Simulation summary

Crystal; Space group; Theory; Energy spacing of the two uppermost valence bands [eV]
KAgCeBr6; P-31c, #163; r2SCAN+rVV10; 0.00
Na2Sn3Br8; C2/m, #12; r2SCAN+rVV10; 0.17
Cs4CeO4; C2/m, #12; r2SCAN+rVV10; 0.15
BaC2O4; P-1, #2; r²SCAN; 0.11
K2AcScTe4; P2/m, #10; r2SCAN+rVV10; 0.00
NaTlAl2Cl8; R-3, #148; r2SCAN+rVV10; 0.00
RbY(SeO3)Cl2; P-1, #2; r²SCAN; 0.01
ZnCo2O4; Fd-3m; r2SCAN+U; 0.00
Ag4GeTe3; Cc, #9; r2SCAN+rVV10; 0.09
Rb3TbSc2Se6; C2/m, #12; r2SCAN+rVV10; 0.00
NaAc(CO3)2; Pmc21, #26; r²SCAN; 0.00
Na4Au2BiAs; Amm2, #38; r²SCAN; 0.14
Tb2Si2O7; P-1; r²SCAN; 0.06
Na8As2S; C2/m, #12; r²SCAN; 0.14
RbTlCu2Cl4; I222, #23; r2SCAN+rVV10; 0.43
InAsO4·H2O; P-1; r²SCAN; 0.35